Calculated properties

When tetragonal Cs4OBrI (I4mm) is calculated with MACE-MPA-0 (machine-learned potential), the bulk modulus is 9 GPa. When Hg3Al3S3I2Br (P31m) is calculated with PBEsol, the bulk modulus is 19 GPa. We ran PBEsol on tetragonal Mg4RbP2As (P4/mmm) and found that its bulk modulus is 29 GPa. When hexagonal InWTiC (P-6m2) is calculated with PET-OMAD-S (machine-learned potential), the bulk modulus is 158 GPa. We ran PET-OMAD-S (machine-learned potential) on cubic PtNi3Ti4Ge4 (P-43m) and found that its bulk modulus is 147 GPa. When trigonal Sn2YN3 (P-3m1) is calculated with vdW-DF2, the bulk modulus is 110 GPa. When monoclinic SnNaH (P21/m) is calculated with PBEsol, the bulk modulus is 21 GPa. When La3YSe6 (P3m1) is calculated with PBEsol, the bulk modulus is 54 GPa.